Sn4Ge5Si7 (space group No. 8), neutral germanium-on-silicon antisite defect (site 3 of 7), supercell size: 32 atoms by hybrid DFT (HSE06) → average DOS within approximately ±0.4 eV of the Fermi level 0.026 states/eV per atom
YMn2Si (space group No. 160), neutral manganese vacancy (site 1 of 2), supercell size: 32 atoms, reference: pure elements by PET-OMat-S (machine-learned potential) → E_f 1.4 eV
NbMoCuAl3 (space group No. 186) by DFT (PBEsol) → volume 14 Å³ per atom
Al3InGa4P6Sb2 (space group No. 6) by DFT (PBEsol) → In2Ga2P3Sb–Al2Ga2P3Sb mixing energy (R3m endmembers as reference) 1.321 meV per atom
In3GaP2Sb2 (space group No. 6), neutral antimony vacancy (next to 1 Ga and 3 In), supercell size: 32 atoms by DFT (PBEsol) → average DOS within approximately ±0.4 eV of the Fermi level 0.152 states/eV per atom
HfSnS2Se2 (space group No. 5), arsenic on the sulfur site (3-fold site), 1 out of 8 by hybrid DFT (HSE06) → calculated widest DOS gap near the Fermi level E_F 0.290 eV, calculated energy gap between occupied and unoccupied states 0.000 eV
LaAuSb (space group No. 194), tin on the antimony site, 1 out of 12 by BEEF-vdW (remark: doubtful: it includes the strain energy of another functional's geometry) → substitutional energy 0.6 eV
Mg11YCu (space group No. 12), lithium on the magnesium site (next to 1 Cu, 9 Mg and 2 Y), 2.27% Li-doped by DFT (r2SCAN) → length of lattice vector a 5.735 Å, b-axis lattice constant 14.25 Å, c 7.542 Å, doped-site bond distance d_avg, averaged over the 12 nearest neighbours 3.115 Å, relative variation of the volume per atom -0.265 %
CdZn2Te3 (100) (space group No. 36), slab thickness = 19.7 Å by hybrid DFT (HSE06) → conduction band minimum below the vacuum level 3.5 eV
yttrium selenide fluoride (space group No. 129) by DFT (LDA) (remark: doubtful: it includes the strain energy of another functional's geometry) → formation energy from the elements -3.1 eV per atom
Ti2MoCo (space group No. 123) by DFT (r2SCAN) → magnetic moment 0.1 Bohr magnetons per atom
CsHg2GaTe4 (space group No. 23) by DFT (PBEsol) → volume 37 Å³ per atom
CaSn2Te3 (space group No. 164) by DFT (PBEsol) → harmonic mean of the directional hole effective masses 0.120 m0, arithmetic mean of the Voigt and Reuss shear moduli 26.23 GPa, aggregate Young's modulus Y (VRH) 65.75 GPa, elastic stiffness coefficient c11 76.85 GPa, elastic stiffness coefficient c12 20.74 GPa
YAuSi (space group No. 186), neutral yttrium vacancy, supercell size: 24 atoms, reference: pure elements by DFT (PBEsol) → E_f 4.0 eV
Rb2KAs (space group No. 194), phosphorus on the arsenic site, 1 out of 8 by DFT (r2SCAN) → substitutional energy 0.5 eV
Ti2TaNi2Al5 (100) (space group No. 127), slab thickness = 12.9 Å by HSE12s → WF 4.0 eV